DFT results

Q: What does r2SCAN+rVV10 give for the etch step *Al + *OH + HBr(g) → *Al-Br + H2O(g) (HBr turning OH into H2O) on OH-covered amorphous Al2O3 (7.2 nm⁻²) (periodic surface cell, 1.11 nm² in area) (remark: one patch of a glass that a learned potential made; other bonds change too; the saddle covers only a later part of the step; the surface is metastable, as it has a lower form)?
A: The Bader charge on the reacting Al atom in the transition state is 2.58 e, the Bader charge on the reacting O atom in the transition state is -1.37 e, the Bader charge on the reacting Br atom in the transition state is -0.78 e and the Bader charge on the reacting H atom in the transition state is 0.62 e.

Q: What does r2SCAN+rVV10 give for the reaction O-H* + AlMe2(OiPr) → O-AlMe(OiPr)* + CH4 (first ligand exchange) on a-SiO2 surface, OH coverage 4.1 nm⁻² (slab model with a 1.45 nm² lateral cell) (remark: one patch of a glass that a learned potential made; the reference surface relaxed to a lower form)?
A: The Bader charge on the reacting Al atom in the transition state is 2.48 e and the Bader charge on the reacting C atom in the transition state is -0.73 e.

Task: estimate the r2SCAN+rVV10 result for the etch step *Al + *NH2 + HF(g) → *Al-F + NH3(g) (HF turning NH2 into NH3) on AlN(10-10) with each topmost Al capped by one NH2 and each topmost N by one H (simulation box with 0.93 nm² in-plane area) (remark: the saddle covers only a later part of the step; charges from the smooth valence density).
Answer: Bader charge on the reacting Al in the TS 2.43 e, Bader charge on the reacting N in the TS -1.52 e, Bader charge on the reacting F in the TS -0.85 e and Bader charge on the reacting H in the TS 0.53 e

Task: estimate the r2SCAN+rVV10 result for the ligand transfer F* + Sn(acac)2 → acac* + SnF(acac), which hands acac to the added Al atom (originally bonded to 5 F) on α-AlF3(01-12) with one extra AlF3 formula unit (periodic surface cell, 1.92 nm² in area).
Answer: Bader charge on the reacting Al atom in the transition state 2.65 e, Bader charge on the reacting F atom in the transition state -0.87 e and Bader charge on the reacting Sn atom in the transition state 1.49 e